Computed values

SCAN gives Zr2Ti2NbN5 [C2/m] (-2% (001) biaxial strain) a density of states within about 0.2 eV of the Fermi energy of 0.369 states/eV per atom.
PW91 gives a 2D slab of TaSnS4 a density of states within about 0.2 eV of the Fermi energy of 0.419 states/eV per atom.
r2SCAN gives hcp Ti (+1.5% strain applied along the [1-100] axis) a density of states within about 0.2 eV of the Fermi energy of 0.922 states/eV per atom, a strain energy E_s of 1.677 meV/atom and a uniaxial stress (tension positive) of 2.056 GPa.
r2SCAN gives a 2D slab of PdNb2S3Se3 a density of states within about 0.2 eV of the Fermi energy of 0.154 states/eV per atom.
RPBE+D3 predicts that GaSe [F-43m] has a density of states within about 0.2 eV of the Fermi energy of 0.716 states/eV per atom, a mean Fermi velocity ⟨v_F⟩ of 4.141 10⁵ m/s and an E − E(P63mc) of 377.2 meV/atom.
r2SCAN gives CoAgSi2 [Pmc21] (-2% biaxial strain in the (100) plane) a density of states within about 0.2 eV of the Fermi energy of 0.333 states/eV per atom.
rev-vdW-DF2 gives SnSSe [R3m] a density of states within about 0.2 eV of the Fermi energy of 0.329 states/eV per atom and a mean Fermi velocity ⟨v_F⟩ of 5.635 10⁵ m/s.
PBEsol gives RuAl [R-3m] a density of states within about 0.2 eV of the Fermi energy of 0.734 states/eV per atom and a mean Fermi velocity ⟨v_F⟩ of 4.248 10⁵ m/s.
PBEsol gives InBNSb [P3m1] (+1.2% (0001) biaxial strain) a density of states within about 0.2 eV of the Fermi energy of 0.134 states/eV per atom, a strain energy E_s of 3.297 meV/atom and an average in-plane normal stress (+ tensile, − compressive) of 2.593 GPa.
GFN1-xTB (tight binding) gives PbSi7 [R3m] a density of states within about 0.2 eV of the Fermi energy of 0.229 states/eV per atom.
r2SCAN gives TaNbMoP3 [R3] a density of states within about 0.2 eV of the Fermi energy of 0.403 states/eV per atom.
r2SCAN gives PbSi4CGe4 [Imm2] (+2% (001) biaxial strain) a density of states within about 0.2 eV of the Fermi energy of 0.112 states/eV per atom, a strain energy E_s of 7.053 meV/atom and an average in-plane normal stress (+ tensile, − compressive) of 2.734 GPa.
r2SCAN predicts that LiIn7 [P-6m2] (lattice fixed to that of LiMg7) has a density of states within about 0.2 eV of the Fermi energy of 0.386 states/eV per atom.
PBE gives Sc6CoTe2 [P-62m] a density of states within about 0.2 eV of the Fermi energy of 1.235 states/eV per atom.
LDA gives GaAlNAs [Pmm2] a density of states within about 0.2 eV of the Fermi energy of 0.167 states/eV per atom and a mean Fermi velocity ⟨v_F⟩ of 4.672 10⁵ m/s.
r2SCAN gives SnN [Fm-3m] a density of states within about 0.2 eV of the Fermi energy of 0.420 states/eV per atom and a mean Fermi velocity ⟨v_F⟩ of 8.410 10⁵ m/s.